Q: What does PET-OMat-S (machine-learned potential) give for Pb4Sn4C5Ge3 (P3m1) (remark: doubtful: it includes the strain energy of another functional's geometry)?
A: The formation energy per atom is 0.90 eV per atom.

Q: What does DFT-PBEsol give for NaCoZr2Cl11 (C2/m) (remark: doubtful: it includes the strain energy of another functional's geometry)?
A: The formation energy per atom is -1.52 eV per atom.

Task: estimate the DFT-PBE result for V2SiGe (Pmmm).
Answer: formation energy per atom -0.19 eV per atom

Q: What does DFT-PBEsol give for MnCuTi2O6 (R3)?
A: The formation energy per atom is -2.31 eV per atom.